α-quartz SiO2 (P3221), Ge on Si's site next to P on Si's site, charge 0, spin 1/2, about C1 symmetry, nucleus: O with 1 Si at 1.60 Å and 1 Ge at 1.78 Å, 1.78 Å from the atom with the most spin, the lower in isotropic coupling's size of 2 such by HSE (remark: this charge is never the stable one) → principal ¹⁷O hyperfine value (smallest in size) -59.1 MHz, principal ¹⁷O hyperfine value (middle in size) -59.2 MHz, principal ¹⁷O hyperfine value (largest in size) -81.8 MHz, core-polarization part of the isotropic ¹⁷O hyperfine coupling 4.61 MHz
α-Al2O3 (R-3c), vacancy of O, charge -1, spin 1/2, about C1 symmetry, nucleus: O with 3 Al at 1.78 to 1.87 Å, 4.47 Å from the atom with the most spin by HSE (remark: this charge is never the stable one) → principal ¹⁷O hyperfine value (smallest in size) -87.7 MHz, principal ¹⁷O hyperfine value (middle in size) -87.9 MHz, principal ¹⁷O hyperfine value (largest in size) -110 MHz, core-polarization part of the isotropic ¹⁷O hyperfine coupling 4.43 MHz
monoclinic HfO₂, H–H complex (Hᵢ–Hᵢ), charge -1, spin 1/2, about Ci symmetry, nucleus: O with 3 Hf at 2.04 to 2.10 Å and 2 H at 2.10 to 2.30 Å, 2.1 Å from the atom with the most spin, mean of 2 alike by HSE (remark: this charge is never the stable one) → principal ¹⁷O hyperfine value (smallest in size) -2.61 MHz, principal ¹⁷O hyperfine value (middle in size) -3.13 MHz, principal ¹⁷O hyperfine value (largest in size) -7.04 MHz, core-polarization part of the isotropic ¹⁷O hyperfine coupling 0.27 MHz
HfZrO4 (Pc), C on O's site, polar orthorhombic phase, Hf and Zr in alternate (001) planes, charge +3, spin 1/2, on the O site with 2 Hf and 2 Zr at a mean 2.19 Å, about C1 symmetry, nucleus: O with 1 C at 1.38 Å, 2 Zr at 2.16 to 2.48 Å and 1 Hf at 2.29 Å, 1.38 Å from the atom with the most spin by HSE → principal ¹⁷O hyperfine value (smallest in size) 5.13 MHz, principal ¹⁷O hyperfine value (middle in size) 6.55 MHz, principal ¹⁷O hyperfine value (largest in size) -40.5 MHz, core-polarization part of the isotropic ¹⁷O hyperfine coupling 11.1 MHz
hafnon (HfSiO₄), Si vacancy (VSi), charge +1, spin 3/2, about Cs symmetry, nucleus: O with 1 Si at 1.63 Å and 2 Hf at 2.15 to 2.31 Å, 2.19 Å from the atom with the most spin by HSE (remark: this charge is never the stable one; a lower, rearranged state exists; the state is in doubt; the ground state is unsure) → principal ¹⁷O hyperfine value (smallest in size) -22.3 MHz, principal ¹⁷O hyperfine value (middle in size) -22.4 MHz, principal ¹⁷O hyperfine value (largest in size) -39.0 MHz, core-polarization part of the isotropic ¹⁷O hyperfine coupling 4.17 MHz
indium gallium zinc oxide InGaZnO₄ (No. 10), Sn–vacancy complex (SnIn–VZn), Ga and Zn ordered in rows, charge 0, spin 1/2, on the In site with 6 O at a mean 2.19 Å, about C1 symmetry, nucleus: O with 2 Ga at 1.89 to 1.91 Å and 1 Zn at 2.04 Å, 2.71 Å from the atom with the most spin by HSE (remark: this charge is never the stable one) → principal ¹⁷O hyperfine value (smallest in size) 2.94 MHz, principal ¹⁷O hyperfine value (middle in size) 3.27 MHz, principal ¹⁷O hyperfine value (largest in size) -14.5 MHz, core-polarization part of the isotropic ¹⁷O hyperfine coupling 4.60 MHz
β-Ga2O3 (C2/m), C on O's site, charge +3, spin 1/2, on the O site with 3 Ga at a mean 1.91 Å, about C1 symmetry, nucleus: O with 1 C at 1.40 Å and 2 Ga at 1.95 to 2.04 Å, 1.4 Å from the atom with the most spin by HSE (remark: this charge is never the stable one) → principal ¹⁷O hyperfine value (smallest in size) -5.65 MHz, principal ¹⁷O hyperfine value (middle in size) -8.17 MHz, principal ¹⁷O hyperfine value (largest in size) -58.3 MHz, core-polarization part of the isotropic ¹⁷O hyperfine coupling 12.0 MHz
wurtzite ZnO (No. 186), Cu-for-Zn substitution (CuZn), charge +1, spin 1, about C1 symmetry, nucleus: O with 1 Cu at 1.89 Å and 3 Zn at 2.03 to 2.04 Å, 1.89 Å from the atom with the most spin, mean of 2 alike by HSE → principal ¹⁷O hyperfine value (smallest in size) -1.36 MHz, principal ¹⁷O hyperfine value (middle in size) -6.91 MHz, principal ¹⁷O hyperfine value (largest in size) -64.2 MHz, core-polarization part of the isotropic ¹⁷O hyperfine coupling 19.1 MHz
rutile TiO₂ (No. 136), H–H complex (Hᵢ–Hᵢ), charge +1, spin 1/2, about C1 symmetry, nucleus: O with 3 Ti at 1.89 to 2.04 Å and 1 H at 2.01 Å, 2.04 Å from the atom with the most spin by HSE (remark: this charge is never the stable one) → principal ¹⁷O hyperfine value (smallest in size) 0.31 MHz, principal ¹⁷O hyperfine value (middle in size) 7.50 MHz, principal ¹⁷O hyperfine value (largest in size) 9.73 MHz, core-polarization part of the isotropic ¹⁷O hyperfine coupling -1.21 MHz
bixbyite In2O3 (Ia-3), Sc on In's site, charge +1, spin 1/2, on the In site with 6 O at a mean 2.19 Å, about C1 symmetry, nucleus: O with 1 Sc at 2.19 Å and 3 In at 2.21 to 2.52 Å, with the most spin by HSE → principal ¹⁷O hyperfine value (smallest in size) 69.1 MHz, principal ¹⁷O hyperfine value (middle in size) 70.2 MHz, principal ¹⁷O hyperfine value (largest in size) -262 MHz, core-polarization part of the isotropic ¹⁷O hyperfine coupling 96.0 MHz
sinoite (Si₂N₂O), Cu-for-Si substitution (CuSi), charge -2, spin 1/2, about C1 symmetry, nucleus: O with 1 Si at 1.57 Å and 1 Cu at 1.85 Å, 1.85 Å from the atom with the most spin by HSE → principal ¹⁷O hyperfine value (smallest in size) -24.0 MHz, principal ¹⁷O hyperfine value (middle in size) -25.2 MHz, principal ¹⁷O hyperfine value (largest in size) -53.5 MHz, core-polarization part of the isotropic ¹⁷O hyperfine coupling 6.78 MHz
MgO (Fm-3m), C on O's site, charge +3, spin 1/2, about Cs symmetry, nucleus: O with 1 C at 1.43 Å and 5 Mg at 2.11 to 2.41 Å, 1.43 Å from the atom with the most spin, mean of 2 alike by HSE (remark: this charge is never the stable one) → principal ¹⁷O hyperfine value (smallest in size) 2.20 MHz, principal ¹⁷O hyperfine value (middle in size) 4.58 MHz, principal ¹⁷O hyperfine value (largest in size) -50.8 MHz, core-polarization part of the isotropic ¹⁷O hyperfine coupling 13.3 MHz
monoclinic ZrO2 (P21/c), Sn on Zr's site, charge +1, spin 1/2, about C1 symmetry, nucleus: O with 3 Zr at 2.04 to 2.18 Å, 2.87 Å from the atom with the most spin by HSE → principal ¹⁷O hyperfine value (smallest in size) 0.97 MHz, principal ¹⁷O hyperfine value (middle in size) 1.35 MHz, principal ¹⁷O hyperfine value (largest in size) -19.0 MHz, core-polarization part of the isotropic ¹⁷O hyperfine coupling 5.64 MHz
cassiterite (SnO₂), Fe-for-Sn substitution (FeSn), charge -1, spin 5/2, about D2h symmetry, nucleus: O with 2 Sn at 2.04 Å and 1 Fe at 2.05 Å, 2.05 Å from the atom with the most spin, mean of 2 alike by HSE → principal ¹⁷O hyperfine value (smallest in size) -11.0 MHz, principal ¹⁷O hyperfine value (middle in size) -12.6 MHz, principal ¹⁷O hyperfine value (largest in size) -18.1 MHz, core-polarization part of the isotropic ¹⁷O hyperfine coupling 2.02 MHz